DFT results

With r²SCAN+U, we obtain for Ba₂CoInO₅ (Imma, no. 74) (element: O) a calculated bandgap of the O-filled structure of 0.73 eV.
Calculations on TeO₃ (Fddd, no. 70) with DFT (PBE) yield a ρ of 4.90 g/cm^3, an energy relative to competing phases of 11 meV per atom and a cohesive energy (E_coh) of 3.71 eV atom⁻¹. Experimentally, TeO3 (R-3c) has a density of 5.07 g/cm³.
Calculations on SmHS₂ (P2₁/m, no. 11) with HSE06 hybrid DFT (remark: 4f levels left out) yield a calculated band gap of 2.99 eV.
Calculations on FeIrF₆ (R3̄, no. 148) with r2SCAN meta-GGA yield a ρ of 6.08 g/cm^3, an energy relative to competing phases of 5 meV per atom and a cohesive energy (E_coh) of 4.21 eV atom⁻¹.
Calculations on CuAu3S2 (P-1) with r2SCAN meta-GGA (remark: the crystal is unstable) yield a −ΔE_rxn for O₂ uptake of 3.44 eV per molecule.
Calculations on NaLi₂YP₂ (P3̄m1, no. 164) with r2SCAN meta-GGA yield an incompressibility of 49 GPa.
With HSE06 hybrid DFT, we obtain for BaAg4TeSe2 (Cmcm) a calculated lowest direct bandgap of 0.70 eV.
Calculations on HfNF (R3̄m, no. 166) with HSE06 hybrid DFT yield a calculated lowest direct bandgap of 3.64 eV.